Simulation summary

β-Ga2O3 (C2/m), Sn on Ga's site next to interstitial O, charge 0, spin 1/2, on the Ga site with 6 O at a mean 2.00 Å, about C1 symmetry, nucleus: Ga with 6 O at 1.86 to 2.20 Å, 3.37 Å from the atom with the most spin by PBEsol on HSE06 geometries (remark: this charge is never the stable one) -> ⁶⁹Ga nuclear quadrupole coupling eQV_zz/h -23.8 MHz, spin density integrated over the atom's Voronoi cell -0.001 electrons
PdSi (Pnma, orthorhombic), unsupported 1.21-nm-thick nanosheet with (010) faces, made, at 300 K, for charge transport in the [001] direction in a slab of 7 atomic planes by PBEsol + non-self-consistent spin-orbit coupling on rescaled r2SCAN geometries (remark: not checked against measurements) -> ballistic Landauer conductance per unit width at μ − EF = -0.2 eV 4.89 G₀/nm, ballistic Landauer conductance per unit width at μ − EF = -0.1 eV 5.72 G₀/nm, ballistic Landauer conductance per unit width at μ − EF = +0.1 eV 5.68 G₀/nm, ballistic Landauer conductance per unit width at μ − EF = +0.2 eV 5.69 G₀/nm
gas-phase reaction Mo(OH)Cl₄ + H₂O → Mo(OH)₂Cl₃ + HCl by r2SCAN-D4//ωB97X-D3(BJ) (remark: the same calculation in ωB97M-V missed its lab check on transition metals' reaction enthalpies) -> enthalpy change of the reaction at 298 K -3.2 kJ mol⁻¹
α-cristobalite SiO₂(101) slab bearing 4.9 single silanols (≡Si-OH) per square nanometer of surface, band of the O-H stretch of OH bonded to Si (one mode per cell) at the reacting site after the step Al-O-H* + HfCl4 → Al-O-HfCl3* + HCl (earlier: AlMe3 monomer binds at O-H and loses Me as CH4, then H2O replaces the grafted group's Me with OH, releasing CH4 (twice)), in-plane cell area of 1.6 nm² by rev-vdW-DF2 (remark: not checked against measurements; the product may have lower forms) -> IR band intensity per simulation cell (electric field along the surface normal) 8.1 km/mol
H2 adsorbed on Si-terminated NiSi2(111) precovered with 13.0 Si per nm², 1.15 nm² cell by RPBE//rev-vdW-DF2 (remark: the same calculation in rev-vdW-DF2 missed its lab check on clean surfaces) -> energy of adsorption (negative = exothermic) 0.02 eV, adsorption energy penalty vs. the clean surface (positive = weaker binding) 0.00 eV
cubic BAs (F4̄3m, cubic), pair made of silicon substituting for boron and a hydrogen interstitial, charge 0, C3v symmetry, local vibrational mode: the highest of 4, mainly a stretch of Si-H by DFT (r2SCAN) -> H→D isotope shift of the defect's harmonic vibrational frequency -544.1 cm-1, harmonic frequency ratio r = ω(H)/ω(D) for deuterium substitution of the defect's hydrogen 1.398, ²⁸Si→³⁰Si isotope shift of the harmonic frequency for one Si atom 1.53 Å from the defect's H -1.3 cm-1
Ru-substituted 2H-MoS₂ (P63/mmc, 4.17% of Mo replaced, N_Ru = 7.7×10²⁰ cm⁻³), bulk van der Waals crystal, ordered neutral dopants, lattice fixed at undoped-host r2SCAN+rVV10 values, mm2 (C2v) site, without spin-orbit coupling by r2SCAN on r2SCAN+rVV10 geometries (remark: not checked against measurements; another form is close in energy, and other methods may prefer it; one dopant per cell can't show mixed charge states) -> number of itinerant carriers in the host bands per dopant 0.00
the reaction Ir(C2H4)2(Cp)* → Ir(C2H4)(Cp)* + C2H4* on Ir(111) precovered with 7.4 O per nm², 1.61 nm² cell by harmonic transition-state theory on rev-vdW-DF2 (remark: this method missed its lab check on clean surfaces' barriers; the barrier may be far too high, as the path may not begin at the reactant's lowest pose; any barrier to entering the layer is left out; DFT didn't follow the whole path; may be too fast, as any rise to the separated fragments isn't counted) -> log10 of the reactive uptake coefficient at 300 °C, excluding site blocking by the layer -4.1